## WSSe, sheet, -1% biaxial strain in its plane
PBEsol results
average nearest-neighbor distance ⟨dNN⟩: 2.433 Å
vertical distance between the top and bottom atoms: 3.415 Å
minimum first-shell distance around W: 2.389 Å
longest W bond length in the first coordination shell: 2.521 Å

## ZrTe2 [P-3m1], +3% biaxial strain in the (0001) plane
r2SCAN results
mean density of states in a window of roughly ±0.2 eV centred on EF: 0.204 states/eV per atom
mean magnitude of the group velocity on the Fermi surface: 4.235 10⁵ m/s

## GeSi2 [Cm, monoclinic], +1.6% uniaxial strain along [010]
GFN1-xTB (tight binding) results
direction-averaged hole mass mh (harmonic mean): 0.382 mₑ
strain-induced change in total energy: 1.880 meV atom⁻¹
uniaxial normal stress (compression negative): 1.534 GPa

## Sc2Al3BN6 [Cm]
PBEsol results
electron band mass: 1.27 mₑ

## InP, -2% biaxial strain in the (001) plane
LDA results
lowest ω_opt(Γ) (< 0 if imaginary): 311.8 cm⁻¹

## Rh [Fm-3m]
PBE results
bulk modulus B: 259 GPa
lab value: bulk modulus = 270 GPa (fcc, 293 K, adiabatic)

## TaC [P-62m, hexagonal], on the lattice of TaN
PBEsol results
mean density of states in a window of roughly ±0.2 eV centred on EF: 0.666 states/eV per atom

## α-Si3N4 [P31c, trigonal], -1% biaxial strain in the (10-10) plane
PBEsol results
length of lattice vector c: 5.577 Å
ρ_calc: 3.205 g/cm3
average nearest-neighbor distance ⟨dNN⟩: 1.724 Å
minimum first-shell distance around Si: 1.715 Å
longest Si bond length in the first coordination shell: 1.746 Å
(10-10) out-of-plane strain: 0.675 %
lab value: unstrained Si3N4 (α, P31c): a = 7.748, c = 5.618 Å (298 K), density = 3.2 g/cm³ (ceramic, hot pressed)

## AlAg [R-3m, rhombohedral]
PET-OMAD-S (machine-learned potential) results
bulk modulus B: 111 GPa

## Si4C3Ge [Cm, monoclinic], +2% uniaxial strain along [001]
optB88-vdW results
computed E_gap: 0.00 eV

## LiBi [P4/mmm]
r2SCAN+SOC results
mean magnitude of the group velocity on the Fermi surface: 10.79 10⁵ m/s

## Gd14Pb3P12 [R3, rhombohedral]
PBE+U results
unit cell dimension a: 12.54 Å
length of lattice vector c: 15.55 Å

## HfSiC2 [P3m1, trigonal]
r2SCAN results
volume: 13.1 Å3/atom

## TiSiO4 [Cmmm], +1.5% biaxial strain in the (010) plane
LDA results
electron band mass: 0.79 mₑ

## Bi2Te3, sheet, +1% biaxial strain in its plane
PBEsol results
strain-induced change in total energy: 1.391 meV atom⁻¹
mean normal membrane stress (tension positive): 0.687 N/m

## Hf3Ti2WN6 [Pm, monoclinic]
PET-OMat-S (machine-learned potential) results
remark: without LO-TO splitting
highest Γ-point phonon frequency: 600 cm⁻¹